Simulation summary

Task: estimate the MS-B86bl result for the (11-20) facet of In3AlSb4 (space group P3m1) (4.5 Å thick) (remark: doubtful: it includes the strain energy of another functional's geometry).
Answer: surface formation energy 0.3 J/m^2